DFT results

Formula	Symmetry	System	Method	Result
AlNbO3	P-62m	-	r2SCAN	volume 10.5 Å^3/atom
Pt2GaO6	P42/mnm	(210) surface	r2SCAN	surface energy γ 1.76 J/m²
Al4HfCSe6	F-43m	-	r2SCAN	magnetic moment 0.00 μ_B/atom
Li2Sr4BiAsTe2	Pmmn	neutral V_Te	r2SCAN+rVV10	change in total cell magnetization due to one vacancy 0.00 μ_B
Hg8GaGe2AsTe16	P-4	-	HSE06	calculated band-gap energy 0.10 eV
SrLa2AlO4N	I4/mcm	-	HSE06	calculated band-gap energy 2.53 eV
Pt-Cu-Ga compound Pt2CuGa	I4/mmm	-	r2SCAN	bulk modulus B 214 GPa
Mo4ZnSnB4	I-42m	-	r2SCAN	E_form -0.37 eV per atom